DFT results

a free-standing (0001) film of 6 cation layers cut from wurtzite (P63mc) ZnO (bare) was studied in r2SCAN+rVV10 (remark: not checked against measurements; the relaxation didn't fully converge; it may have no barrier to the lower form; only metastable), where its bulk-normalized polar displacement at the slab center (component along the bulk polarization) equals 61 %, its in-plane cation–anion polar displacement magnitude δ∥ at the film center equals 0.001 angstrom and its polar shift of the cation sublattice against the anion sublattice at the slab center, toward the positive face equals 0.378 angstrom.